Simulation summary

Q: What does RPBE//rev-vdW-DF2 give for the reaction Ti(CH3CH(CH2)CH3)I3* + H* → TiI3* + CH3CH(CH3)CH3* on Al-terminated Al3Ti(110) (remark: this method puts whole depositions too far uphill)?
A: The reaction energy (each species adsorbed separately) is -1.20 eV.

Task: estimate the scalar-relativistic r²SCAN result for the Mg–Sn pair (neutral atoms, isolated) (in the lowest electronic state located).
Answer: highest occupied orbital energy (1.1 Å apart) -4.98 eV, highest occupied orbital energy (1.2 Å apart) -4.80 eV, highest occupied orbital energy (1.3 Å apart) -4.65 eV, highest occupied orbital energy (1.4 Å apart) -4.81 eV, highest occupied orbital energy (1.5 Å apart) -4.82 eV and highest occupied orbital energy (1.6 Å apart) -4.84 eV

Task: estimate the rev-vdW-DF2 result for an ordered monolayer of the thiol C18H38S (R-SH → RS* + H*, R = octadecyl, H* on a surface anion) on bare rutile SnO2(110) (surface density 4.66 molecules per nm², 2 in each cell) (remark: sensitive to the slab's thickness; the slab's gap closes, so charge may pass between its sides).
Answer: number of gauche bonds in the tails 0 per cell, mean number of bonds to the surface 1 per molecule and mean bond length from the molecule's S to the surface's Sn 2.54 Å

Task: estimate the RPBE//r²SCAN+rVV10 result for the reaction HF(g) → HF(surface, split or whole) on F-terminated α-cristobalite SiO2(101) surface (4.9 F/nm²) after adsorption of 1.2 HF molecules per nm² (surface unit cell of 1.63 nm²) (remark: not checked against measurements; a rebuilt layer, which a real surface needn't reach).
Answer: mean reaction energy (from zero up to this coverage) -0.16 eV and mean reaction energy (from 0.6 per nm² up to this coverage) -0.07 eV

Q: What does HSE06 on r²SCAN+rVV10 geometries give for HfO2 (polar orthorhombic, No. 29) doped with Al on 6.25% of cation sites and F on 3.12% of anion sites (fully relaxed, one Hf30Al2O62F2 SQS, lowest unconstrained polarization switching pathway found for 32 f.u.) (remark: not checked against measurements)?
A: The switching barrier is 58.9 meV per formula unit.

Task: estimate the DFT-HSE06 result for a Ta-for-Cd substitution (TaCd) in zinc-blende CdS (F-43m, cubic) (chemical potentials referenced to the elemental phases) (remark: a hybrid suits this metal reservoir poorly; not checked against measurements).
Answer: formation energy with Fermi level in mid gap 0.33 eV, most stable charge with Fermi level in mid gap 3 e, formation energy with Fermi level at valence band top (charge +3) -2.83 eV, formation energy with Fermi level at valence band top (charge +2) -1.76 eV and formation energy with Fermi level at valence band top (charge +1) -0.27 eV

Q: What does detailed balance with unit sticking on r²SCAN+rVV10//rev-vdW-DF2 give for the SiI2/Cu(111) adsorption system (remark: the same calculation in rev-vdW-DF2 missed its lab check on binding energies; some starts fell apart, so it may be short-lived)?
A: The log10 of the desorption rate constant in s⁻¹ (200 °C) is -12.1, the log10 of the desorption rate constant in s⁻¹ (300 °C) is -7.1 and the log10 of the desorption rate constant in s⁻¹ (400 °C) is -3.6.

Q: What does r²SCAN+rVV10 give for a Cl atom (bonded to 3 Mo of the surface) of the adsorbed product of the step SiCl4 → SiCl3* + Cl* on bare Mo(110) surface (areal coverage of 0.89 per square nanometer) (remark: the product may have lower forms)?
A: The shortest bond length Cl-Mo (to the surface) is 2.49 Å, the longest bond length Cl-Mo (to the surface) is 2.57 Å and the height above the adsorbate-free surface's top heavy atom is 1.9 Å.

Q: What does DFT-r2SCAN give for an O vacancy (charge +1; the missing O was bonded to 2 In and 1 Zn; nearest metals Zn at 1.8 Å, In at 2.2 Å, In at 2.3 Å, Zn at 3.2 Å and Zn at 3.3 Å) in amorphous In-Zn oxide (In:Zn = 1:3) (remark: not checked against measurements; a learned potential made the glass; it may ionize in a larger cell; this form is never the stable one in HSE06)?
A: The standard deviation of the whole ESR pattern from In, Ga and H hyperfine splittings is 356.2 mT, the standard deviation of the whole ESR pattern from In, Ga and H hyperfine splittings (without the nucleus that adds most) is 28.0 mT and the participation ratio of the spin (as a share of a cell of about 150 atoms) is 0.063.

Q: What does r²SCAN-D4//ωB97X-D3(BJ) give for the abstraction RuCl4(g) + H(g) → RuCl3(g) + HCl(g) (remark: the same calculation in ωB97M-V missed its lab check on activation energies; a ground state's spin is unsure; a far lower saddle may exist)?
A: The activation enthalpy at 298 K (from separated reactants, doublet path) is -145.2 kJ/mol.

Q: What does DD-PBE0 on HSE06 geometries give for a missing Hf atom (VHf) in monoclinic HfO2 (P2_1/c, monoclinic) (charge +1, spin 1/2, about C1 symmetry, nucleus: O with 3 Hf at 2.04 to 2.10 Å, 2.82 Å from the atom with the most spin) (remark: a lower, rearranged state exists; the state is in doubt)?
A: The isotropic ¹⁷O hyperfine coupling a is -4.27 MHz, the axial ¹⁷O hyperfine coupling b (A∥ = a + 2b) is -2.48 MHz and the net spin on the atom (in its Voronoi cell) is 0.012 electrons.

Q: What does rev-vdW-DF2 give for the bond-breaking step that turns adsorbed CH3CH2CH2CH into adsorbed CH3CH2CH2C plus hydrogen adatom on Co/Si-terminated CoSi(100) (remark: this method missed its lab check)?
A: The activation barrier from the adsorbed reactant is 0.67 eV.

Task: estimate the rev-vdW-DF2 result for a 3-atom Mo cluster on monolayer MoTe2 (lowest form found, unreacted with the surface) (remark: the same calculation in r2SCAN+rVV10 missed its lab check; the flat form isn't level).
Answer: energy per atom relative to the bulk metal 3.47 eV and binding energy per atom against free atoms (positive if bound) 3.29 eV

Task: estimate the DFT-r2SCAN result for amorphous indium zinc oxide (2:1 In:Zn) with one O replaced by F (in place of an O atom that was bonded to four In atoms at 2.07, 2.15, 2.23 and 2.52 Å) (remark: a learned potential made the glass; not checked against measurements; one site in one model).
Answer: reaction energy of filling the O vacancy (negative if favourable) (from ½F2, charge 0 when empty and +1 when filled, Fermi level at the conduction band minimum) -4.70 eV and reaction energy of filling the O vacancy (negative if favourable) (from ½F2, charge +2 when empty and +1 when filled, Fermi level at the conduction band minimum) -4.60 eV

Q: What does optB88-vdW//rev-vdW-DF2 give for SiHCl adsorbed on Co/Si-terminated CoSi2(110) (remark: the same calculation in rev-vdW-DF2 missed its lab check)?
A: The formation energy (against SiH4(g), HCl(g) and H2(g)) is -1.51 eV.

Q: What does DFT-r2SCAN give for the Σ3 (110)/(114)[1-10] asymmetric tilt grain boundary in diamond-cubic C (remark: may depend on the cell's size)?
A: The radius of the largest interstitial hole, to the nearest nucleus is 1.89 Å.

Task: estimate the LDA on PBEsol geometries result for a-Ti54B36N10 (formed by rapid cooling of the melt) (remark: some light atoms bonded to each other; a learned potential made the glass).
Answer: density of states at the Fermi level 0.62 states/(eV atom)

Task: estimate the DFT (LDA) result for layered hexagonal (held flat) AlN with B on 8.33% of the cation sites (clamped to the wurtzite phase's (0001) plane at +3% biaxial strain, one quasi-random Al44B4N48 cell) (remark: not checked against measurements).
Answer: energy relative to the wurtzite film 214.3 meV per formula unit

Q: What does optB88-vdW//rev-vdW-DF2 give for CH3C(CH)N adsorbate on Mo3Si(110), Si-terminated (remark: the same calculation in rev-vdW-DF2 missed its lab check)?
A: The formation energy (against CH4(g), NH3(g) and H2(g)) is 2.26 eV.

Q: What does RPBE//r²SCAN+rVV10 give for the reaction Sc (adatom) + Ga (top layer) → Sc (top layer) + Ga (adatom) (an adatom's exchange into the top layer) on clean GaN(10-10) surface (surface cell area 1.32 nm²) (remark: not checked against measurements)?
A: The reaction energy is -1.61 eV and the reaction energy (to the product, at the best site found) is -1.68 eV.

Task: estimate the transition-state theory on r²SCAN+rVV10 result for the reaction O-H* + Hf(NMe2)4 → O-Hf(NMe2)3* + HNMe2 (Hf(NMe2)4 = tetrakis(dimethylamido)hafnium) at a full inhibitor layer of ethanol (bound by EtOH + OH* → C2H5O* + H2O; 5.6 per nm²), less one molecule per cell, on Cu2O(100) with bridging OH at an areal density of 5.6/nm², standing in for copper's native oxide (cell footprint 1.43 nm², gas pressure set to 10 Pa) (remark: not checked against measurements; with estimated vibrations).
Answer: log10 of the net rate per site in s⁻¹, ignoring competing reactions (150 °C) -10.4, log10 of the net rate per site in s⁻¹, ignoring competing reactions (250 °C) -9.7 and log10 of the net rate per site in s⁻¹, ignoring competing reactions (350 °C) -9.1

Q: What does PBEsol on HSE06 geometries give for N on O's site in β-Ga2O3 (C2/m) (charge 0, spin 1/2, on the O site with 3 Ga at a mean 1.87 Å, about Cs symmetry, nucleus: Ga with 3 O at 1.84 to 1.87 Å and 1 N at 1.88 Å, 1.88 Å from the atom with the most spin, mean of 2 alike) (remark: the isotropic part lacks core polarization)?
A: The isotropic ⁶⁹Ga hyperfine coupling a is -115 MHz and the axial ⁶⁹Ga hyperfine coupling b (A∥ = a + 2b) is 2.84 MHz.

Q: What does ωB97M-V/SMD//B3LYP-D4 give for the reaction H3PO4 + Si(OH)3(OAs(OH)2) → Si(OH)3(OP(O)(OH)2) + As(OH)3 in aqueous solution (1 M undissociated species in pure water, implicit solvent only) (remark: checked against only a few measurements)?
A: The Gibbs energy of reaction at 25 °C is 0.3 kJ/mol and the electronic energy of reaction is 6.2 kJ/mol.

Q: What does DFT-r2SCAN give for a substitutional Pd dopant (PdSi) in Si (N↑ − N↓ equivalent to 0 μB at q = +2 and 1 μB at q = +1) (remark: one charge would lose its carrier to a band; from an extrapolated curve; such barriers missed their lab check, and real ones can be far lower)?
A: The classical capture barrier from the configuration-coordinate curves (hole capture at charge +1) is 0.12 eV.